Calculated properties

| formula | symmetry | case | functional | result |
|---|---|---|---|---|
| monoclinic NaAu<sub>3</sub>Ga<sub>4</sub>S<sub>8</sub> | P2 | - | r2SCANh | cell volume per atom 22.4 Å³/atom |
| SiAs4S8 | I-4 | carriers: holes | PBEsol, with HSE06's band energies | μ<sub>h</sub> (best axis, full matrix elements) 2 cm² V⁻¹ s⁻¹; basal-plane hole mobility (tetragonal, trigonal or hexagonal crystal) 2 cm² V⁻¹ s⁻¹; hole mobility parallel to the c axis of a uniaxial crystal 2 cm² V⁻¹ s⁻¹; hole weighted mobility μ<sub>w</sub> (mobility × DOS mass^(3/2)) 29 cm² V⁻¹ s⁻¹; momentum relaxation time τ<sub>m</sub> for holes 3 fs; magnitude of the Seebeck coefficient at a hole concentration of 10¹⁸ cm⁻³ in that model 680 μV/K |